Formula  Method  Energy of formation [eV per atom]
perovskite RbCoF<sub>3</sub>  DFT-r2SCAN  -2.60